Calculated properties

intermetallic Mo6CoRh in Pm-3, no. 200 was studied in BLYP (remark: doubtful: it includes the strain energy of another functional's geometry), where its enthalpy of mixing ΔH_mix from the Pm-3n end members Mo3Rh and Mo3Co equals 4.279 meV atom⁻¹.